monoclinic HfO2 (P21/c, No. 14), complex of the oxygen vacancy and hydrogen at an interstitial site, charge -1, at a 4-fold site of O, C1 symmetry, local vibrational mode: the 2nd highest of 3; DFT (r2SCAN); harmonic frequency shift on replacing the defect's hydrogen with deuterium -293.1 cm⁻¹; harmonic isotopic frequency ratio ω_H/ωD (D substituted for the H atom of the defect) 1.347; harmonic wavenumber shift Δν for ¹⁸O-for-¹⁶O substitution at one oxygen atom 2.22 Å from the defect's hydrogen -2.2 cm⁻¹